Calculated properties

[PBEsol on HSE06 geometries] baddeleyite-type HfO2, complex formed by a W substitutional on Hf and H at an interstitial site, charge 0, spin 1/2, about C1 symmetry, nucleus: Hf with 7 O at 2.04 to 2.26 Å, 3.34 Å from the atom with the most spin: Voronoi spin population of the atom = 0.009 electrons
[HSE06 on r²SCAN geometries] a-InGaO (In:Ga = 1:1), Ga atom (bonded to 5 O; to 4 O without the defect; 3.98 Å from the defect) at an O vacancy (charge +2; the missing O was bonded to 1 In and 2 Ga; nearest metals Ga at 1.7 Å, Ga at 1.8 Å, In at 2.1 Å, Ga at 2.9 Å and Ga at 3.2 Å) (remark: such values missed their lab check; a learned potential made the glass; includes a lasting rearrangement of the glass; the sign means little, as η is near 1): nuclear quadrupole coupling constant C_Q of ⁷¹Ga = 12.3 MHz
[ωB97M-V/SMD//B3LYP-D4] HF/H3O⁺-mediated cleavage of the Ta–N bond in aqueous solution (oxidised tantalum nitride surface modelled as a TaO(OH)2-NHTaO(OH)2 cluster), 3 additional explicit water molecules, 1 M preassociated etchant, incoming ligand binds to the metal first (remark: this method missed its lab check; includes the metal's uptake of water; the metal may hold too few waters; forms with a further bridge, which can be much lower, were left out): ΔEel(separated reactants → reactant complex) = -221.2 kJ/mol
[r²SCAN ΔSCF] amorphous In-Ga-Zn oxide (In:Ga:Zn = 2:1:1), random atom, defect-free (remark: not checked against measurements; a learned potential made the glass): mean Ga 2p core-level binding-energy shift over 16 sites (relative to the Ga mean in the defect-free film) = -0.07 eV, Ga 2p chemical shift with respect to the average Ga 2p binding energy in the defect-free film, lowest of 16 sites = -0.45 eV, Ga 2p BE shift vs. the defect-free film's Ga mean (highest of 16 sites) = 0.42 eV, 1σ spread of the Ga 2p core-level binding-energy shift over 16 sites = 0.24 eV, mean Ga 2p core-level binding-energy shift over the 10 sites bonded to 4 O (relative to the Ga mean in the defect-free film) = -0.09 eV
[CCSD(T)//ωB97X-D3(BJ)] gas-phase dissociative electron attachment e⁻ + MgCp(NHMe) → Mg(NHMe)⁻ + Cp (remark: not checked against measurements): thermodynamic energy threshold E_thr at 0 K = 2.53 eV
[r²SCAN] amorphous In-Ga oxide (In:Ga = 1:5), Ga atom (bonded to 4 O; 3.29 Å from the defect) at an O vacancy holding one H (charge +1; as H on metal; the missing O was bonded to 1 In and 2 Ga; nearest metals Ga at 1.6 Å, Ga at 2.0 Å, In at 2.5 Å, Ga at 3.3 Å and Ga at 3.6 Å) (remark: not checked against measurements; a learned potential made the glass; without the cell's charged background, about 0.2 eV higher per unit of positive charge; with the core hole its sign may differ): initial-state Ga 1s core-level binding energy shift relative to the Ga average in the defect-free film = -0.59 eV, initial-state chemical shift of the Ga 1s XPS binding energy from the same atom's defect-free value = 0.13 eV
[r²SCAN] amorphous In-Zn oxide (In:Zn = 1:2), O atom (bonded to 3 In and 1 Zn; 3.70 Å from the defect) at interstitial H (charge +1; as a hydroxyl; nearest metals Zn at 2.4 Å, Zn at 2.5 Å, Zn at 2.6 Å, Zn at 2.7 Å and In at 2.7 Å) (remark: such values missed their lab check; a learned potential made the glass): ¹⁷O QCC (C_Q) = -0.65 MHz, quadrupolar asymmetry = 0.70
[r²SCAN+rVV10] MgSiO3 (amorphous), one Kr atom, at one cell's bottleneck, in a ring of 3 Mg, 3 Si and 6 O atoms, centred 1.19 Å from the nearest atom of the undisturbed glass, closest contact Kr to Mg 2.59 Å (remark: a learned potential made the glass; bonds of the glass change; a lower path may be missing): distance covered in the barrier-crossing hop = 2.2 Å, largest net host-atom displacement for the hop across the barrier = 1.4 Å, single-hop migration barrier from the shallower site (coarser settings) = 0.26 eV, saddle-point energy of that single hop relative to its lower-energy endpoint (lower-precision settings) = 0.65 eV
[r²SCAN+rVV10] β-Si3N4(0001) with 6.0 OH and 6.0 NH per nm², after adsorbing 1.3 HCl per nm², cell area 1.50 nm² (remark: a rebuilt layer, which a real surface needn't reach; from a provisional projection; the starting surface has a lower form): bond-averaged H-N ICOHP for added H atoms with N coordination number 1 = -9.16 eV, mean H-N bond order (ICOBI) for added H bonded to 1 N = 0.83
[LC-ωPBE-D3(BJ)/SMD//B3LYP-D4 with no outer waters and a literature proton hydration energy] loss of H⁺ from [Fe(CH2N5)(H2O)5]⁺ to give [Fe(CH2N5)(OH)(H2O)4] in water, ligand, in any protonation state: 5-aminotetrazolate (remark: the same calculation in ωB97M-V/SMD missed its lab check; the method's mean absolute error on like measurements is 4.1 log units): acidity constant pK_a at 25 °C = 11.3
[HISS] O vacancy with added Cl near the amorphous Al2O3/amorphous SiO2 interface, in the amorphous Al2O3, 0.6 Å away from interface 1 (remark: one site in one model; shallow levels aren't counted; includes a wider rearrangement of the stack; its depth differs with its charge): equilibrium trap charge state with EF at Ev of a-Al2O3 = 1 e, q(EF = E_CBM), a-Al2O3 = -1 e
[HSE06 ΔSCF on r²SCAN+rVV10 geometries] clean (110) surface of InP, C atom (bonded to 3 H and Si; one of 6 alike) of intact adsorbed SiMe3(NHSiMe3), adsorbed at an areal density of 0.68/nm² (remark: not checked against measurements): core-level C 1s binding-energy shift (relative to C bonded to 3 H and Si in gaseous SiMe3(NHSiMe3)) = 0.02 eV
[HSE06 + a hydrogenic model with r²SCAN's band mass] GaAl7N8 (space group Cm), interstitial Li, an ordered alloy (remark: a lower state may be missing; the host's gap may be too narrow; this method missed its lab check): charge-state transition level (0/1+) referenced to the VBM = 5.17 eV, charge-state transition level (0/1+) under the CBM = 0.06 eV
[PBEsol on HSE06 geometries] α-Al2O3 (space group R-3c), complex formed by a Hf substitutional on Al and an Al vacancy, charge +2, spin 2, about C1 symmetry, nucleus: Hf with 6 O at 1.93 to 2.22 Å, part of the defect, 4.4 Å from the atom with the most spin (remark: the ground state is unsure; the isotropic part lacks core polarization): A_iso(¹⁷⁷Hf) = -0.17 MHz, dipolar ¹⁷⁷Hf hyperfine coupling constant T (A∥ = a_iso + 2T) = 0.22 MHz
[r²SCAN+rVV10] bare W(110) facet, reaction AlHMe2 → AlMe2* + H* (dissociative adsorption), surface supercell of 1.13 nm² (remark: this method missed its lab check on barriers; a barrierless path may exist; a lower path may exist): Ea (relative to the adsorbed state) = 0.11 eV, ΔETS with reactants at infinite separation as reference = -2.99 eV, reverse barrier = 0.20 eV
[HSE] near-interface Ge dangling bond (back bonds: 2 Ge, 1 O) in HfO2 on Ge(001), 0.4 Å into the Ge from interface 2, the lower (001) face of Ge against HfO2, total charge 0, reaction: Ge-H + H′2 → Ge-H′ + HH′ (remark: one path at one site in one model; an end point may not be fully relaxed; the climb out of an intermediate well exceeds this barrier; more than one step, with one saddle converged; not checked against measurements): reverse barrier = 0.54 eV